Calculated properties

Task: estimate the PBEsol result for an Au cluster of 5 atoms on the Si(111) surface, each top Si site bearing a single CH$_{3}$ (most favorable adsorption geometry found, cluster unreacted with the surface) (remark: the same calculation in r2SCAN+rVV10 missed its lab check; a larger cell may hold a lower, longer shape).
Answer: formation energy per atom with respect to bulk metal 1.67 eV, average energy per atom needed to remove all atoms of the cluster from the surface to vacuum as free atoms 2.06 eV and E_3 + E_2 − E$_{N}$ (adsorbed clusters, N the total number of atoms) 1.88 eV

Task: estimate the rev-vdW-DF2 result for Ta_3 on the (101) face of α-cristobalite SiO$_{2}$, single silanol number 4.9 OH/nm² (most favorable adsorption geometry found, cluster unreacted with the surface) (remark: the same calculation in r2SCAN+rVV10 missed its lab check; may include a change of the surface itself; a much lower form may have been missed; rests on an intact structure that is metastable against reacting with the surface).
Answer: formation energy per atom with respect to bulk metal 4.06 eV and average energy per atom needed to remove all atoms of the cluster from the surface to vacuum as free atoms 4.20 eV

Q: What does rev-vdW-DF2 give for Ta_4 cluster adsorbed on a freestanding MoS$_{2}$ monolayer with a top-side S vacancy concentration of 1/16 (most favorable adsorption geometry found, cluster unreacted with the surface) (remark: the same calculation in r2SCAN+rVV10 missed its lab check; rests on an intact structure that is metastable against reacting with the surface; the flat form isn't level)?
A: The formation energy per atom with respect to bulk metal is 2.23 eV and the average energy per atom needed to remove all atoms of the cluster from the surface to vacuum as free atoms is 6.02 eV.

Q: What does r²SCAN+rVV10 give for a 6-atom Pt cluster on TiN(111) capped by 1 ML NH occupying the N sites of the following layer (most favorable adsorption geometry found, cluster unreacted with the surface) (remark: this method missed its lab check; a larger cell may hold a lower, longer shape; an idealized termination)?
A: The formation energy per atom with respect to bulk metal is 2.16 eV and the average energy per atom needed to remove all atoms of the cluster from the surface to vacuum as free atoms is 3.95 eV.

Q: What does rev-vdW-DF2 give for a 2-atom Au nanocluster on a single-layer 1T-HfS$_{2}$ nanosheet (most favorable adsorption geometry found, cluster unreacted with the surface) (remark: the same calculation in r2SCAN+rVV10 missed its lab check)?
A: The formation energy per atom with respect to bulk metal is 1.53 eV and the average energy per atom needed to remove all atoms of the cluster from the surface to vacuum as free atoms is 1.84 eV.

Q: What does rev-vdW-DF2 give for ruthenium cluster (n = 2) on a bare InP(110) substrate (best structure found, including reacted configurations) (remark: the same calculation in r2SCAN+rVV10 missed its lab check; may include a change of the surface itself; an atom lies within the surface; it reacts with the surface, and a lower structure may well be missing)?
A: The formation energy per atom with respect to bulk metal is 1.34 eV and the average energy per atom needed to remove all atoms of the cluster from the surface to vacuum as free atoms is 5.82 eV.

Q: What does r²SCAN+rVV10 give for a 2-atom ruthenium nucleus on the clean monoclinic ZrO$_{2}$(-111) surface (most favorable adsorption geometry found, cluster unreacted with the surface) (remark: this method missed its lab check)?
A: The formation energy per atom with respect to bulk metal is 3.24 eV and the average energy per atom needed to remove all atoms of the cluster from the surface to vacuum as free atoms is 3.43 eV.

Q: What does PBEsol give for Mo_4 supported on hydroxylated α-Al$_{2}$O$_{3}$ (0001) with 15.3 bridging OH/nm² (most favorable adsorption geometry found, cluster unreacted with the surface) (remark: the same calculation in r2SCAN+rVV10 missed its lab check)?
A: The formation energy per atom with respect to bulk metal is 3.55 eV, the average energy per atom needed to remove all atoms of the cluster from the surface to vacuum as free atoms is 3.57 eV and the E_2 + E_2 − E$_{N}$ (adsorbed clusters, N the total number of atoms) is 2.63 eV.

Q: What does rev-vdW-DF2 give for a 6-atom Fe cluster on bare monoclinic HfO2(-111) (lowest form found, unreacted with the surface) (remark: the same calculation in r2SCAN+rVV10 missed its lab check)?
A: The formation energy per atom with respect to bulk metal is 1.70 eV, the average energy per atom needed to remove all atoms of the cluster from the surface to vacuum as free atoms is 3.33 eV, the E_4 + E_2 − E$_{N}$ (adsorbed clusters, N the total number of atoms) is 2.17 eV and the E_3 + E_3 − E$_{N}$ (adsorbed clusters, N the total number of atoms) is 2.32 eV.

Task: estimate the PBEsol result for a 6-atom W cluster on the bare α-MoO$_{3}$(010) surface (most favorable adsorption geometry found, cluster unreacted with the surface) (remark: the same calculation in r2SCAN+rVV10 missed its lab check; an atom lies within the surface; rests on an intact structure that is metastable against reacting with the surface).
Answer: formation energy per atom with respect to bulk metal 1.70 eV, average energy per atom needed to remove all atoms of the cluster from the surface to vacuum as free atoms 7.45 eV and E_3 + E_3 − E$_{N}$ (adsorbed clusters, N the total number of atoms) -2.29 eV

Q: What does PBEsol give for a cluster of 4 Cu atoms on the 2×1-reconstructed Ge(100) surface with one H adsorbed on each dimer atom (most favorable adsorption geometry found, cluster unreacted with the surface) (remark: the same calculation in r2SCAN+rVV10 missed its lab check; may include a change of the surface itself; rests on an intact structure that is metastable against reacting with the surface; the flat form isn't level)?
A: The formation energy per atom with respect to bulk metal is 1.27 eV, the average energy per atom needed to remove all atoms of the cluster from the surface to vacuum as free atoms is 2.81 eV and the E_2 + E_2 − E$_{N}$ (adsorbed clusters, N the total number of atoms) is 1.12 eV.

Q: What does r²SCAN+rVV10 give for a 4-atom Ru cluster on bare IrO2(110) (lowest form found, unreacted with the surface) (remark: this method missed its lab check; the thin slab distorts)?
A: The formation energy per atom with respect to bulk metal is 1.26 eV, the average energy per atom needed to remove all atoms of the cluster from the surface to vacuum as free atoms is 5.41 eV and the E_2 + E_2 − E$_{N}$ (adsorbed clusters, N the total number of atoms) is 1.36 eV.

Q: What does PBEsol give for Co5 cluster on Ti(0001) (most favorable adsorption geometry found, cluster unreacted with the surface) (remark: the same calculation in r2SCAN+rVV10 missed its lab check; a larger cell may hold a lower, longer shape; the program warned about an electronic state; the slab's magnetism may be an artefact; its magnetic state differs between methods)?
A: The formation energy per atom with respect to bulk metal is -0.01 eV, the average energy per atom needed to remove all atoms of the cluster from the surface to vacuum as free atoms is 5.83 eV and the E_3 + E_2 − E$_{N}$ (adsorbed clusters, N the total number of atoms) is 0.22 eV.

Task: estimate the PBEsol result for W_5 on single-layer MoTe$_{2}$ (most favorable adsorption geometry found, cluster unreacted with the surface) (remark: the same calculation in r2SCAN+rVV10 missed its lab check).
Answer: formation energy per atom with respect to bulk metal 3.55 eV and average energy per atom needed to remove all atoms of the cluster from the surface to vacuum as free atoms 5.60 eV